Crystal, Space group, Functional, Width of hyperbolic range [eV], Mean interband ε2 from 800 to 2500 nm
MgZn12 intermetallic, "I4/mmm, no. 139", DFT (r2SCAN), 0.00, 87
calcium lanthanum rhodium arsenide (CaLaRh5As2), "P4/mmm, no. 123", DFT (r2SCAN), 0.00, 39
Ba2Pd4BiSb3, P-4m2, r²SCAN+rVV10, 0.00, 31
Sr2Mg3Ir2 intermetallic, "C2/m, no. 12", DFT (r2SCAN), 0.00, 35
Y4Ir2In5, P2/m, DFT (r2SCAN), 0.00, 44
BaAu2SnBi intermetallic, "P21/m, no. 11", r²SCAN+rVV10, 0.00, 35
MgHfZn2, P4/mmm, DFT (r2SCAN), 0.00, 35
SrIr2Ga5 intermetallic, "Immm, no. 71", DFT (r2SCAN), 0.00, 34
Sr2Ni5Zn12 intermetallic, "R-3m, no. 166", DFT (r2SCAN), 0.00, 47
Ba3CaSb2O6, "P-3m1, no. 164", DFT (r2SCAN), 0.34, 3.9
PtAuZn2, P4/mmm, DFT (r2SCAN), 0.00, 34
indium tin selenide (InSn2Se3), "Immm, no. 71", r²SCAN+rVV10, 0.00, 21
RhPdSn4 intermetallic, "P4/mmm, no. 123", DFT (r2SCAN), 0.00, 17
LaNi6Ga4 intermetallic, "P-6m2, no. 187", DFT (r2SCAN), 0.00, 42
TbAu2Al2, P4/nmm, DFT (r2SCAN), 0.00, 28
ScNi5Al4 intermetallic, "P4/mmm, no. 123", DFT (r2SCAN), 0.00, 23
V3W13 intermetallic, "Amm2, no. 38", DFT (r2SCAN), 0.00, 31
Ag2AuTe2, C2/m, r²SCAN+rVV10, 0.38, 14
Sr2Ag3Au intermetallic, "Cm, no. 8", DFT (r2SCAN), 0.00, 24
LaIr4Zn8 intermetallic, "I4/mmm, no. 139", DFT (r2SCAN), 0.00, 45
Y3CS2, "C2/m, no. 12", DFT (r2SCAN), 0.00, 1.1
LuPdGa2 intermetallic, "Cmcm, no. 63", DFT (r2SCAN), 0.00, 28
Ag3Zn2Al6 intermetallic, "R-3m, no. 166", DFT (r2SCAN), 0.00, 75
Sr2Pd4Al3 intermetallic, "Cmce, no. 64", DFT (r2SCAN), 0.00, 43
SrGa6 intermetallic, "P4/mmm, no. 123", DFT (r2SCAN), 0.00, 28
Sc4ZrIn3 intermetallic, "I4/mmm, no. 139", DFT (r2SCAN), 0.00, 39
barium palladium platinum arsenide (Ba2Pd3PtAs4), "P-4m2, no. 115", DFT (r2SCAN), 0.00, 27
La2Cu2Al intermetallic, "C2/c, no. 15", DFT (r2SCAN), 0.00, 47
Pr2CBr, "P63/mmc, no. 194", DFT (r2SCAN), 0.71, 2.0
scandium platinum silicide (Sc2PtSi), "Amm2, no. 38", DFT (r2SCAN), 0.45, 28
ScAlGe2, P4/mmm, DFT (r2SCAN), 0.00, 43
Ba2Rh3PdSb4, P-4m2, DFT (r2SCAN), 0.00, 32